When TaVC in P3m1, No. 156 is calculated with PBE, the DOS near E_F (about ±0.2 eV) is 0.381 states/eV per atom and the mean magnitude of the group velocity on the Fermi surface is 2.604 10⁵ m/s.

We ran rVV10 on a two-dimensional crystal of ordered BiSbSe0.5Te2.5 in Pm, No. 6 (number of layers: 3) (remark: doubtful) and found that its conduction band minimum below the vacuum level is 4.74 eV.

We ran MACE-MPA-0 (machine-learned potential) on Mn3Co2IrGe6 in Cmmm, No. 65 and found that its arithmetic mean of the Voigt and Reuss shear moduli is 75.85 GPa, its VRH-averaged elastic modulus E is 192.9 GPa, its highest zone-center phonon frequency of the computed cell is 301.8 cm⁻¹, its Hill-averaged Poisson ratio is 0.272, its polycrystalline longitudinal elastic wave velocity v_l is 5.360 km/s and its v_t (polycrystal) is 3.002 km/s.

When a Hg substitutional on In (next to 1 In and 3 Se) in ordered InSe0.5S0.5 in P-6m2, No. 187 (25% Hg-doped) is calculated with PBE+D3(BJ), the computed electronic gap between occupied and empty levels is 0.000 eV.